{"compound": "MgNi2", "space_group": "Pnma", "method": "EAM (force field)", "remark": "without LO-TO splitting", "highest-frequency Γ mode without LO–TO splitting [1/cm]": 377}
{"compound": "Co3FeY2", "space_group": "R-3m", "method": "PET-OMat-S (machine-learned potential)", "Voigt–Reuss–Hill shear modulus [GPa]": 31.01, "Young's modulus (Voigt–Reuss–Hill average) [GPa]": 84.27, "elastic constant C11 [GPa]": 139.1, "elastic constant C12 [GPa]": 78.28, "elastic constant C13 [GPa]": 79.85, "elastic constant C33 [GPa]": 141.7}